{"compound": "kotulskite (PdTe)", "space_group": "P63/mmc", "method": "PET-OMAD-S (machine-learned potential)", "remark": "without LO-TO splitting", "ω_max(Γ) [cm^-1]": 189}
{"compound": "Ag₃Sb", "space_group": "Pmm2", "method": "PBEsol", "remark": "without LO-TO splitting", "ω_max(Γ) [cm^-1]": 155}
{"compound": "Nb₂TaRu₃", "space_group": "P4/mmm", "method": "r2SCAN", "remark": "without LO-TO splitting", "ω_max(Γ) [cm^-1]": 214}
{"compound": "IrCuAl2", "space_group": "P4/mmm", "method": "PBEsol", "remark": "without LO-TO splitting", "ω_max(Γ) [cm^-1]": 398}
{"compound": "NbMoAlC", "space_group": "P6̄m2", "method": "SevenNet-0 (machine-learned potential)", "remark": "without LO-TO splitting", "ω_max(Γ) [cm^-1]": 471}
{"compound": "A15 Mo₃Ge", "method": "PET-OMAD-S (machine-learned potential)", "remark": "without LO-TO splitting", "ω_max(Γ) [cm^-1]": 272}
{"compound": "cubic CsCaBr₃", "method": "PBEsol", "remark": "without LO-TO splitting", "ω_max(Γ) [cm^-1]": 208}